| formula | symmetry | system | method | remark | result |
|---|---|---|---|---|---|
| amorphous Ga2O3 | - | Ga atom (with a share of the trapped electrons; neighbours O at 1.91, 1.91 and 1.92 Å; nearest metal Ga at 2.53 Å; 1.49 Å from the defect) at an O vacancy with one H 3.0 Å away (charge -1; as H on metal; the missing O was bonded to 3 Ga; the metals nearest to the vacant site are Ga at 1.5 Å, Ga at 1.8 Å, Ga at 2.3 Å, Ga at 3.2 Å and Ga at 3.5 Å) | r2SCAN ΔSCF | not checked against measurements; a learned potential made the glass; metals trap two of the electrons; without the cell's charged background, about 0.2 eV higher per unit of positive charge | XPS chemical shift ΔE_b of the Ga 2p level relative to its mean in the defect-free film -0.31 eV |
| carbon (C) | Fd-3m | beryllium substitutional next to a tin substitutional, in its lowest form at each charge | DD-r2SCAN | - | lowest eigenvalue of the elastic dipole tensor in charge state -1, with the Fermi level at the VBM (positive for lattice expansion) 39.4 eV; middle principal elastic dipole moment at charge -1, Fermi level at VBM (sign convention: positive expands the crystal) 59.8 eV; largest elastic dipole eigenvalue at charge -1, Fermi energy at the valence-band maximum (positive if the lattice expands) 59.8 eV |
| the gas-phase dissociation TaEtCl4 → TaCl4 + C2H5 | - | - | CCSD(T)//ωB97X-D3(BJ) | not checked against measurements | BDE at 0 K 2.26 eV |
| (0001)-oriented β-Si3N4 with 6.0 NH2 and 6.0 NH surface species per nm² | - | band of the Mo-N stretch of N bonded to two C and Mo (mixed with the skeletal bend at C bonded to three C and N; the lower in wavenumber of 2 such; one mode per cell) at the reacting site after the step N-H* + Mo(NtBu)2(NMe2)2 → N-Mo(NtBu)2(NMe2)* + HNMe2, 1.5 nm² cell | DFT (PBEsol) | not checked against measurements; the product may have lower forms; less sure, as it couples to atoms that were held; rough, from few k-points | sum of the two in-plane components of the infrared intensity per cell 2.6 km/mol |
| gas-phase electron-impact dissociative ionization Cr(CO)4(PH3) + e⁻ → CO⁺ + Cr(CO)3(PH3) + 2e⁻ | - | - | PBE0-D3(BJ)//ωB97X-D3(BJ) | not checked against measurements | thermodynamic threshold energy at 0 K 15.81 eV |
| S-for-Al substitution at the CSL interface of Al3Sc(111) and N-terminated TiN(111) | - | one solute atom per 0.87 nm², matched at 1:4 surface cells, rotated by 0°, TiN strained by -3.4% and -3.4% | RPBE | the same calculation in r2SCAN missed its lab check; an idealized interface, with no sites tried inside the TiN; the conductor would break within itself first | Rice-Wang change in work of separation per solute atom, solute on the TiN fracture surface (negative if embrittling) 1.03 eV |
| F on O's site in amorphous In-Zn oxide (In:Zn = 5:1) | - | at an O site originally bonded to In at 2.08 Å, In at 2.13 Å, In at 2.17 Å, In at 2.27 Å | hybrid DFT (HSE06) | a learned potential made the glass; not checked against measurements; one site in one model; includes a lasting rearrangement of the glass | Fermi level, counted upwards from the conduction band minimum, at which the ion takes two electrons and parts into a neutral O vacancy and a distant ion (charge +1) 0.97 eV |
| amorphous 2:1:3 indium-gallium-zinc oxide | - | O atom (of a hydroxyl; neighbours Zn at 1.93 Å (which has 4 O), Zn at 2.08 Å (5 O), Zn at 2.14 Å (5 O); H at 0.976 Å; 0.98 Å from the defect) at interstitial H (charge -1; as a hydroxyl; nearest metals Zn at 2.3 Å, Zn at 2.4 Å, Zn at 2.5 Å, Zn at 2.6 Å and In at 2.8 Å) | HSE06 ΔSCF on r2SCAN geometries | a learned potential made the glass; metals trap two of the electrons, and in HSE06 such forms are almost never as stable as charge +1; includes a lasting rearrangement of the glass; without the cell's charged background, about 0.2 eV higher per unit of positive charge | XPS chemical shift ΔE_b of the O 1s level relative to its mean in the defect-free film 1.16 eV |
| zircon (ZrSiO4) | - | nitrogen substituting for oxygen, charge +2, spin 1/2, about C1 symmetry, nucleus: Zr with 8 O at 2.04 to 2.53 Å, 3.43 Å from the atom with the most spin | hybrid DFT (HSE06) | a lower, rearranged state exists; the isotropic part is numerically unsure by about 3 MHz; the isotropic part lacks core polarization | ⁹¹Zr hyperfine interaction tensor eigenvalue closest to zero -2.41 MHz; intermediate-magnitude principal value of the ⁹¹Zr hyperfine tensor -2.48 MHz; ⁹¹Zr principal hyperfine coupling constant of largest magnitude -5.83 MHz |
| monoclinic hafnium dioxide | - | tantalum substituting for hafnium next to an interstitial nitrogen atom, charge -3, spin 1/2, about C1 symmetry, nucleus: Hf with 7 O at 2.03 to 2.60 Å and 1 N at 2.23 Å, 3.42 Å from the atom with the most spin | r2SCAN on HSE06 geometries | hardly checked against measurements for such a metal; the isotropic part lacks core polarization | ¹⁷⁷Hf Fermi contact hyperfine interaction 94.3 MHz; axial part (A∥ − A_iso)/2 of the ¹⁷⁷Hf hyperfine tensor -0.78 MHz |
| gaseous HfCpMe3 | - | name: (cyclopentadienyl)trimethylhafnium | G0W0@ωB97X-D3(BJ)//ωB97X-D3(BJ) | not checked against measurements | binding energy of the occupied level numbered 7 from the HOMO, degenerate sets counted once 13.8 eV; binding energy of the occupied level numbered 8 from the HOMO, degenerate sets counted once 14.1 eV; binding energy of the occupied level numbered 9 from the HOMO, degenerate sets counted once 17.9 eV; binding energy of the occupied level numbered 10 from the HOMO, degenerate sets counted once 18.3 eV; binding energy of the occupied level numbered 11 from the HOMO, degenerate sets counted once 21.1 eV; binding energy of the occupied level numbered 12 from the HOMO, degenerate sets counted once 22.9 eV |
| first transition state in the aqueous cleavage of the Zr-N bond of Zr(OH)3-NHZr(OH)3 (a cluster model of the oxidised surface of a nitride of Zr) by H2O2 (keeping its O-O bond) | - | 3 further explicit waters, etchant at 1 mol/L, a path on which the metal first binds the new group; at this point: Zr-O forms | ωB97M-V/SMD//B3LYP-D4 | - | Zr-N Wiberg bond order (bond to the leaving group) 0.59; net atomic charge of the zirconium centre from intrinsic atomic orbitals 1.80 e; IAO-derived partial atomic charge on the N being displaced -0.98 e; WBI of the forming Zr–O bond 0.06 |
| niobium trialuminide (NbAl3) | I4/mmm | vacancy-mediated migration of potassium, on Al's site, paired with a vacancy of Al | RPBE on r2SCAN geometries | not checked against measurements; an upper bound; activation energies built on it missed their lab check | activation energy for migration within the (001) plane 1.74 eV; upper bound on the migration barrier for three-dimensional diffusion 2.30 eV; highest saddle-point energy for solute jumps, relative to the most stable solute–vacancy pair 1.03 eV |
| SrO-terminated tetragonal SrTiO3(001), initially bare, with 2.5 O per nm² each replaced by 2 F | - | removal of one surface atom as SrF2(g), 1.21 nm² cell | RPBE//r2SCAN+rVV10 | not checked against measurements; an upper bound | ΔE_removal at the most favorable site found, with any ligands drawn from the surface 2.70 eV |
| protonolysis reaction RhH(PF3)4(g) + HCl(g) → RhCl(PF3)4(g) + H2(g) | - | - | PBE0-D3(BJ)//ωB97X-D3(BJ) | the same calculation in ωB97M-V missed its lab check on transition metals' reaction enthalpies | ΔH_rxn at 298 K 14.5 kJ/mol |
| gaseous ZrCp(NH2)2 | - | name: diamido(cyclopentadienyl)zirconium | binary-encounter-Bethe (BEB) theory on G0W0 levels//ωB97X-D3(BJ) | not checked against measurements | k_ion (Maxwellian electrons, k_BT = 2 eV) 2.3e-15 m³/s; k_ion (Maxwellian electrons, k_BT = 3 eV) 1.1e-14 m³/s; k_ion (Maxwellian electrons, k_BT = 5 eV) 4.8e-14 m³/s; k_ion (Maxwellian electrons, k_BT = 10 eV) 2e-13 m³/s |
| amorphous Ga-Zn oxide (Ga:Zn = 5:1) | - | O atom (neighbours Ga at 1.85 Å (which has 5 O), Ga at 1.87 Å (4 O), Ga at 2.02 Å (5 O); 1.45 Å from the defect) at an O vacancy (charge +2; the missing O was bonded to 3 Ga; nearest metals Ga at 1.8 Å, Ga at 2.0 Å, Ga at 2.4 Å, Ga at 3.2 Å and Ga at 3.2 Å) | LAK ΔSCF on r2SCAN geometries | not checked against measurements; a learned potential made the glass; without the cell's charged background, about 0.2 eV higher per unit of positive charge | XPS chemical shift ΔE_b of the O 1s level relative to its mean in the defect-free film 0.24 eV |
| amorphous In2O3 | - | O atom (neighbours In at 2.07 Å (which has 5 O), In at 2.12 Å (6 O), In at 2.20 Å (5 O); 2.66 Å from the defect) at interstitial H (charge -1; as H on metal; nearest metals In at 1.8 Å, In at 2.0 Å, In at 2.9 Å, In at 3.1 Å and In at 3.1 Å) | r2SCAN ΔSCF | not checked against measurements; a learned potential made the glass; usually not the lowest form at this charge; includes a lasting rearrangement of the glass; without the cell's charged background, about 0.2 eV higher per unit of positive charge | XPS chemical shift ΔE_b of the O 1s level relative to its mean in the defect-free film -0.34 eV |
| wurtzite BeO | P63mc | interstitial Ti | hybrid DFT (HSE06) | the guest may have taken a host atom's site | nearest-neighbor Ti-O distance (charge state +3) 1.83 angstrom; nearest-neighbor Ti-O distance (charge state +2) 1.88 angstrom; nearest-neighbor Ti-O distance (charge state 0) 1.96 angstrom |
| inverse spinel zinc orthostannate | P4122 | boron substituting for tin | DD-RSH-CAM | - | nearest-neighbor B-O distance (charge state -1) 1.36 angstrom; off-center distance of the B dopant, charge state -1 1.10 angstrom |
| GaN (P63mc) at a doping level of 1.2×10²¹ cm⁻³ (2.78% substitution of Ga by Hf) | - | periodic array of neutral dopants, at the undoped r2SCAN lattice, no spin-orbit coupling | TASK on r2SCAN geometries | the same calculation in HSE06 missed its lab check | Fermi level position with respect to the valence band edge (E_F − E_v) 4.323 eV; shift of the absorption edge to higher energy 1.528 eV; conduction-electron optical mass m_opt 0.451 m_0; Drude plasma frequency 1.93 eV |
| the reaction IrCl(CO)3* → Ir(CO)3* + Cl* on Si-terminated IrSi(011) (axes b < a < c) precovered with 19.1 Ir per nm² | - | 1.57 nm² cell | harmonic transition-state theory on RPBE//rev-vdW-DF2 | an adsorbed state may be short-lived; it may split as it lands; may be too fast, as any rise to the separated fragments isn't counted | log10 of the forward rate constant in s⁻¹ at 200 °C 7.1; log10 of the forward rate constant in s⁻¹ at 300 °C 7.9; log10 of the forward rate constant in s⁻¹ at 400 °C 8.5 |
| pristine tungsten (110) substrate | - | surface W atom (bonded to 10 W, and to Si of the adsorbate; level with the adsorbate-free surface's top heavy atom; one of 2 alike) beside the adsorbed product of the step SiH2* → SiH* + H* (earlier: SiH4 dissociates at its bond to H, then the fragment gives H to the face), coverage 0.88 per nm² | PBEsol ΔSCF on r2SCAN+rVV10 geometries | its lab check passed, but had no case like this; the product may have lower forms | E_B(W 4f7/2) (E_F = 0, calibrated to one experimental line) 31.05 eV; W 4f7/2 binding energy shift relative to the substrate peak -0.34 eV |
| orthorhombic (Pca2_1) ZrO2(001) ferroelectric capacitor with W(110) electrodes at zero bias | - | 8 cation planes thick, bcc W strained to fit the film, abrupt single-domain model, polarization counted from cubic fluorite, with 1 O removed for each outermost cation at its top interface, polarized away from the top interface | LDA on r2SCAN+rVV10 geometries | not checked against measurements | Δ(E_CBM − E_F) at the top interface relative to the stoichiometric termination -0.28 eV |
| interstitial H in amorphous In-Ga-Zn-O with an In:Ga:Zn atomic ratio of 2:1:2 | - | 161-atom sample no. 7 | HSE06 (relaxed in HSE06) + transition-state theory with r2SCAN prefactors | a learned potential made the glass; the activation energy is too high, to judge by measurements | diffusion activation energy of the defect (charge state +1, 100–400 °C) 1.23 eV; log10 of the diffusion pre-exponential factor D_0 in cm²/s, charge state +1, 100 to 400 °C -1.1 |
| N2O* → NO* + N* on Rh(111) precovered with 9.9 CO/nm² | - | 1.01 nm² cell | r2SCAN+rVV10//rev-vdW-DF2 | the same calculation in rev-vdW-DF2 missed its lab check on clean surfaces' barriers; the barrier may be too high, as the path starts above the reactants' lowest state; the barrier may be too low, as DFT didn't follow the whole path; an earlier saddle may be higher; the slab's lower magnetic state isn't used | activation energy from the adsorbed reactant 0.87 eV; reverse E_a relative to isolated adsorbed products 1.71 eV; apparent activation energy relative to the gas-phase reactant 0.12 eV; ΔE_TS relative to the clean surface (gas-phase reference for both) 0.75 eV |
| Ti2CN | I41/amd | interstitial germanium (Ge_i) diffusion, an ordered alloy | PBEsol on r2SCAN geometries | not checked against measurements | energy barrier for migration parallel to [100] 2.21 eV; activation energy for migration within the (001) plane 3.13 eV; activation energy for migration in three dimensions 3.25 eV; solution energy at the highest saddle point, relative to bulk Ge 10.70 eV; E_int − E_min, with E_int for the true interstitial and E_min for the lowest-energy form, on a host site 1.42 eV; migration barrier for purely interstitial diffusion, without occupying a host lattice site 0.79 eV |
| reaction Zr(CH3O)(MeCp)2(CH3)* → Zr(CH3O)(MeCp)(CH3)* + (MeCp)* on Al-terminated D023-ZrAl3(110) | - | - | rev-vdW-DF2 | this method puts whole depositions too far uphill | energy change of the surface reaction, each species adsorbed on its own -0.72 eV |
| amorphous 4:1:1 indium-gallium-zinc oxide | - | O atom (neighbours In at 2.04 Å (which has 6 O), In at 2.07 Å (5 O), In at 2.18 Å (6 O)), defect-free, quenched sample 6, 1 eV broadening, energy scale calibrated to ZnO's measured peak | LAK with a full core hole on r2SCAN geometries | not checked against measurements; a learned potential made the glass | O K-edge absorption cross section at the 1st of 2 peaks 1.13 Mb; oxygen K-edge photoabsorption cross section at peak 2 of 2 0.76 Mb |
| gas-phase abstraction Cu(P(CH3)3)(acac) + CH3 → Cu(P(CH2)(CH3)2)(acac) + CH4 | - | acac: acetylacetonate | ωB97X-D3(BJ) | - | C–H interatomic distance for the bond that reacts in the first reactant 1.10 angstrom; BO_Mayer(C–H) of the reacting bond in reactant 1 0.94; Hirshfeld partial charge on the Cu atom of the first reactant 0.29 e; Hirshfeld charge of the reaction-site C atom in the first reactant -0.17 e |
| amorphous 1:3:6 indium-gallium-zinc oxide | - | Zn atom (bonded to 4 O; 3.25 Å from the defect) at an O vacancy holding one H (charge +1; as H on metal; the missing O was bonded to 3 In and 1 Zn; nearest metals In at 2.2 Å, In at 2.5 Å, Zn at 2.5 Å, In at 2.5 Å and In at 3.0 Å) | LAK on r2SCAN geometries | such values missed their lab check; a learned potential made the glass | nuclear quadrupole coupling constant C_Q of ⁶⁷Zn 21.1 MHz |
| Si dangling bond with back-bonds to two Si and one Ge near the interface between the HfO2/SiO2 bilayer and Si0.75Ge0.25(001) pseudomorphic to Si | - | 0.4 Å into the Si0.75Ge0.25 from interface 1, the upper (001) face of Si0.75Ge0.25 against SiO2, total charge 0, reaction: Si-H + H2O → Si-OH + H2 | DFT (r2SCAN) | one path at one site in one model; more than one step, with one saddle converged; the products have a lower arrangement; not checked against measurements | energy of the transition state relative to the final state 1.47 eV |